DFT results

Compound; Space group; System; Theory; Remark; ⁹¹Zr isotropic hyperfine coupling constant [MHz]
monoclinic ZrO2; P21/c; F on O's site next to Ti on Zr's site, charge 0, spin 1/2, on the O site with 3 Zr at a mean 2.09 Å, about C1 symmetry, nucleus: Zr with 7 O at 2.07 to 2.26 Å, 3.41 Å from the atom with the most spin; r2SCAN on HSE06 geometries; "hardly checked against measurements for such a metal; the isotropic part is numerically unsure by about 3 MHz; the isotropic part lacks core polarization; in a test radical the isotropic part was over 25% off the all-electron value"; -3.31
ordered Hf₀.₅Zr₀.₅O₂; Pc; complex formed by a C atom occupying an O lattice site and a La atom occupying a Hf lattice site, polar orthorhombic phase, Hf and Zr in alternate (001) planes, charge 0, spin 1/2, on the O site with 2 Hf and 2 Zr at a mean 2.19 Å, about C1 symmetry, nucleus: Zr with 6 O at 2.05 to 2.18 Å and 1 C at 2.59 Å, 2.59 Å from the atom with the most spin; DD-PBE0 on HSE06 geometries; "this charge is never the stable one; the isotropic part is numerically unsure by about 3 MHz; the isotropic part lacks core polarization"; -33.5